Q: What does transition-state theory on r2SCAN+rVV10 give for the reaction AlHMe2 → AlMe2* + H* (AlHMe2 = hydridodimethylaluminium) on bare TiN(100) surface (1.16 nm² periodic slab, gas held at 10 Pa) (remark: this method missed its lab check on sticking probabilities; with estimated vibrations)?
A: The log10 of the prefactor of the reaction from the adsorbed state in s⁻¹ (250 °C) is 12.5 and the log10 of the rate constant of the reaction from the adsorbed state in s⁻¹ (250 °C) is -4.6.

Q: What does transition-state theory on r2SCAN+rVV10 give for the reaction RuO4 → RuO4* (in which the surface's Si-N bond parts) at a full inhibitor layer of octylphosphonic acid (bound by OctPO3H2 + NH2* → PC8H18O3* + NH3; 4.3 per nm²) on a-Si3N4 with an areal density of 4.3 per nm² for NH2 and 4.3 per nm² for NH (1.16 nm² periodic slab, gas held at 10 Pa) (remark: not checked against measurements; from a constrained structure, not a true saddle; its edge-sharing tetrahedra may be unusually reactive; one patch of a glass that a learned potential made; the slab has a lower form; with estimated vibrations)?
A: The log10 of the prefactor of the reaction from the adsorbed state in s⁻¹ (250 °C) is 12.3 and the log10 of the rate constant of the reaction from the adsorbed state in s⁻¹ (250 °C) is -38.6.

Task: estimate the transition-state theory on r2SCAN+rVV10 result for the reaction [C2H3O2]* + Hf(NMe2)4 → NMe2* + [C2H3O2]Hf(NMe2)3* (Hf(NMe2)4 = tetrakis(dimethylamido)hafnium) at a full inhibitor layer of acetic acid (bound by AcOH + OH* → C2H3O2* + H2O; 4.5 per nm²) on hydroxylated m-ZrO2(-111) slab carrying 4.5 bridging OH per nm² (1.33 nm² periodic slab, gas held at 10 Pa) (remark: not checked against measurements; from a constrained structure, not a true saddle; the constraint may raise the top; the top lies beyond the product, and no barrier on the way was located; with estimated vibrations).
Answer: log10 of the prefactor of the reaction from the adsorbed state in s⁻¹ (250 °C) 13.1

Task: estimate the transition-state theory on r2SCAN+rVV10 result for the reaction O-[C4H12NSi]* + Hf(NO3)4 → O-Hf(NO3)3* + [C4H12NSi]NO3 at a full inhibitor layer of bis(dimethylamino)dimethylsilane (bound by SiMe2(NMe2)2 + H* → SiC4H12N* + C2H7N; 2.1 per nm²) on a-SiO2 with an OH site density of 4.1 sites/nm² (1.45 nm² periodic slab, gas held at 10 Pa) (remark: not checked against measurements; one patch of a glass that a learned potential made; the slab has a lower form; with estimated vibrations).
Answer: log10 of the prefactor of the reaction from the adsorbed state in s⁻¹ (250 °C) 11.5 and log10 of the rate constant of the reaction from the adsorbed state in s⁻¹ (250 °C) -10.2

Q: What does transition-state theory on r2SCAN+rVV10 give for the reaction Ru(tmm)(CO)3 → C7H5O3Ru* + H* (by C-H scission; Ru(tmm)(CO)3 = tricarbonyl(trimethylenemethane)ruthenium) at a full inhibitor layer of hexanethiol (bound by HexSH → C6H13S* + ½ H2; 5.7 per nm²), less one molecule per cell, on clean ruthenium (0001) surface (1.57 nm² periodic slab, gas held at 10 Pa) (remark: not checked against measurements; with estimated vibrations)?
A: The log10 of the prefactor of the reaction from the adsorbed state in s⁻¹ (250 °C) is 12.5 and the log10 of the rate constant of the reaction from the adsorbed state in s⁻¹ (250 °C) is 1.2.

Q: What does transition-state theory on r2SCAN+rVV10 give for the reaction MoCl5 → MoCl5* (between the inhibitors) at a full inhibitor layer of butylamine (bound by BuNH2 → C4H10N* + ½ H2; 6.1 per nm²), less one molecule per cell, on clean tungsten (110) surface (1.48 nm² periodic slab, gas held at 10 Pa) (remark: not checked against measurements; from a constrained structure, not a true saddle; the adsorbed precursor is ionized, so this holds only at about one per cell; the top may be a constrained point on the way into the layer; with estimated vibrations)?
A: The log10 of the prefactor of the reaction from the adsorbed state in s⁻¹ (400 °C) is 12.2 and the log10 of the rate constant of the reaction from the adsorbed state in s⁻¹ (400 °C) is 6.9.

Task: estimate the transition-state theory on r2SCAN+rVV10 result for the reaction [C4H10N]* + MoO2Cl2 → Cl* + [C4H10N]MoO2Cl* at a full inhibitor layer of butylamine (bound by BuNH2 → C4H10N* + ½ H2; 5.9 per nm²) on bare Mo(110) (1.54 nm² cell, gas at 10 Pa) (remark: not checked against measurements; from a constrained structure, not a true saddle; the adsorbed precursor is ionized, so this holds only at about one per cell; the top may be a constrained point on the way into the layer; with estimated vibrations).
Answer: log10 of the prefactor of the reaction from the adsorbed state in s⁻¹ (400 °C) 12.2 and log10 of the rate constant of the reaction from the adsorbed state in s⁻¹ (400 °C) -4.2

Task: estimate the transition-state theory on r2SCAN+rVV10 result for the reaction O-H* + butanal → O-(butanal·H)* on a-HfO2 with an OH site density of 6.7 sites/nm² (1.19 nm² periodic slab, gas held at 10 Pa) (remark: this method missed its lab check on sticking probabilities; one patch of a glass that a learned potential made; other bonds change too; with estimated vibrations).
Answer: log10 of the prefactor of the reaction from the adsorbed state in s⁻¹ (250 °C) 10.6 and log10 of the rate constant of the reaction from the adsorbed state in s⁻¹ (250 °C) 5.3

Task: estimate the transition-state theory on r2SCAN+rVV10 result for the reaction Si-H* + SiMe3(NMe2) → Si-SiMe3* + HNMe2 (SiMe3(NMe2) = (dimethylamino)trimethylsilane) on Si0.5Ge0.5(100)-(2×1), with one H on each dimer atom (1.22 nm² cell, gas at 10 Pa) (remark: this method missed its lab check on sticking probabilities; one random arrangement of the alloy; with estimated vibrations).
Answer: log10 of the prefactor of the reaction from the adsorbed state in s⁻¹ (250 °C) 11.0 and log10 of the rate constant of the reaction from the adsorbed state in s⁻¹ (250 °C) -1.8

Q: What does transition-state theory on r2SCAN+rVV10 give for the reaction CoCp2 → Co(C5H5)* + C5H5* (CoCp2 = bis(cyclopentadienyl)cobalt) at a full inhibitor layer of (dimethylamino)trimethylsilane (bound by SiMe3(NMe2) → SiC5H14N* + ½ H2; 2.0 per nm²), less one molecule per cell, on clean cobalt (0001) surface (1.47 nm² periodic slab, gas held at 10 Pa) (remark: not checked against measurements; from a constrained structure, not a true saddle; the inhibitors move aside, over an unknown barrier; with estimated vibrations)?
A: The log10 of the prefactor of the reaction from the adsorbed state in s⁻¹ (250 °C) is 11.2 and the log10 of the rate constant of the reaction from the adsorbed state in s⁻¹ (250 °C) is 0.2.

Q: What does transition-state theory on r2SCAN+rVV10 give for the reaction SiMe2(nBu)(NMe2) → SiMe2(nBu)* + NMe2* (SiMe2(nBu)(NMe2) = butyl(dimethylamino)dimethylsilane) on a-Al2O3 with an OH site density of 7.2 sites/nm² (2.22 nm² periodic slab, gas held at 10 Pa) (remark: this method missed its lab check on sticking probabilities; one patch of a glass that a learned potential made; the slab has a lower form; with estimated vibrations)?
A: The log10 of the prefactor of the reaction from the adsorbed state in s⁻¹ (250 °C) is 12.2 and the log10 of the rate constant of the reaction from the adsorbed state in s⁻¹ (250 °C) is -2.9.

Q: What does transition-state theory on r2SCAN+rVV10 give for the reaction Ru(EtCp)2 → Ru(EtCp)* + EtCp* (Ru(EtCp)2 = bis(ethylcyclopentadienyl)ruthenium) at a full inhibitor layer of trichloro(propyl)silane (bound by Si(nPr)Cl3 → SiC3H7Cl2* + Cl*; 2.0 per nm²) on clean copper (111) surface (1.48 nm² periodic slab, gas held at 10 Pa) (remark: not checked against measurements; a surface atom is drawn up, over an unknown barrier; from a constrained structure, not a true saddle; the inhibitors move aside, over an unknown barrier; with estimated vibrations)?
A: The log10 of the prefactor of the reaction from the adsorbed state in s⁻¹ (250 °C) is 13.9 and the log10 of the rate constant of the reaction from the adsorbed state in s⁻¹ (250 °C) is -12.0.

Q: What does transition-state theory on r2SCAN+rVV10 give for the reaction SnCl4 → SnCl3* + Cl* (opening one of the surface's Si-Si bonds) on H-terminated Si(100)-(2×1), one H per surface dimer atom (1.18 nm² periodic slab, gas held at 10 Pa) (remark: this method missed its lab check on sticking probabilities; other bonds change too; with estimated vibrations)?
A: The log10 of the prefactor of the reaction from the adsorbed state in s⁻¹ (250 °C) is 12.3 and the log10 of the rate constant of the reaction from the adsorbed state in s⁻¹ (250 °C) is -0.5.

Task: estimate the transition-state theory on r2SCAN+rVV10 result for the reaction GeH4 → GeH3* + H* on H-terminated Ge(100)-(2×1), one H per surface dimer atom (1.28 nm² periodic slab, gas held at 10 Pa) (remark: this method missed its lab check on sticking probabilities; with estimated vibrations).
Answer: log10 of the prefactor of the reaction from the adsorbed state in s⁻¹ (250 °C) 12.8 and log10 of the rate constant of the reaction from the adsorbed state in s⁻¹ (250 °C) -5.6

Task: estimate the transition-state theory on r2SCAN+rVV10 result for the reaction HfCp2Me2 → Hf(C5H5)2Me* + Me* (HfCp2Me2 = bis(cyclopentadienyl)dimethylhafnium) on amorphous MoO3 with 4.1 OH per nm² (a model of molybdenum's native oxide) (1.46 nm² cell, gas at 10 Pa) (remark: this method missed its lab check on sticking probabilities; an upper limit; from a constrained structure, not a true saddle; one patch of a glass that a learned potential made; with estimated vibrations).
Answer: log10 of the prefactor of the reaction from the adsorbed state in s⁻¹ (250 °C) 12.3 and log10 of the rate constant of the reaction from the adsorbed state in s⁻¹ (250 °C) 2.9

Q: What does transition-state theory on r2SCAN+rVV10 give for the reaction Ru(tmm)(CO)3 → Ru(tmm)(CO)2* + CO* (Ru(tmm)(CO)3 = tricarbonyl(trimethylenemethane)ruthenium) at a full inhibitor layer of butanethiol (bound by BuSH → C4H9S* + H*; 5.1 per nm²), less one molecule per cell, on bare C54-TiSi2(001) (1.57 nm² cell, gas at 10 Pa) (remark: not checked against measurements; from a constrained structure, not a true saddle; the slab has a lower form; with estimated vibrations)?
A: The log10 of the prefactor of the reaction from the adsorbed state in s⁻¹ (250 °C) is 11.4 and the log10 of the rate constant of the reaction from the adsorbed state in s⁻¹ (250 °C) is -2.6.